We ran PBEsol on HSE06 geometries on a lithium substitutional on gallium next to a missing oxygen atom (Li_Ga–v_O) in beta-Ga₂O₃ (C2/m) (charge +1, spin 1/2, on the Ga site with 4 O at a mean 1.84 Å and the O site with 3 Ga at a mean 1.91 Å, about C1 symmetry, nucleus: Ga with 4 O at 1.83 to 1.86 Å, 3.32 Å from the atom with the most spin) and found that its nuclear quadrupole coupling constant (NQCC) of gallium-69 is 16.5 MHz and its integrated spin magnetization in the atom's Voronoi volume is -0.001 electrons.
When a manganese substitutional on gallium next to a missing gallium atom (Mn_Ga–v_Ga) in GaN (charge -2, spin 3/2, about Cs symmetry, nucleus: Ga with 4 N at 1.94 to 1.95 Å, 3.2 Å from the atom with the most spin, mean of 2 alike, the lower in isotropic coupling's size of 2 such) is calculated with DD-PBE0 on HSE06 geometries (remark: may be spin-contaminated), the nuclear quadrupole coupling constant (NQCC) of gallium-69 is -1.58 MHz and the integrated spin magnetization in the atom's Voronoi volume is 0.008 electrons.